Simulation summary

substitutional Sn on Si sites at the (112)[1-10] symmetric tilt grain boundary of C11b-WSi2, most stable solute configuration, Γ = 1/0.82 atoms/nm² by r2SCAN => distance from the Sn solute to the nearest Si atom 2.56 Å, distance from the Sn solute to the nearest W atom 2.77 Å, Sn solute charge from Bader analysis 0.38 e, Voronoi cell volume of the Sn solute 18.1 Å^3
Sn-for-Ti substitution at the (113) twin interface in TiSi2 with the C54 structure, energetically most stable site, solute density 1 per 0.72 nm², a ≤ b ≤ c axis order by r2SCAN => distance from the Sn solute to the nearest Si atom 2.72 Å, distance from the Sn solute to the nearest Ti atom 2.83 Å, Sn solute charge from Bader analysis 0.16 e, Voronoi cell volume of the Sn solute 18.6 Å^3